Computed values

We ran HSE06 on BaTa$_2$O$_6$ [C2/m, #12] and found that its calculated band gap is 5.55 eV. Experimentally, BaTa2O6 (orthorhombic) has a band gap of 4.1 eV.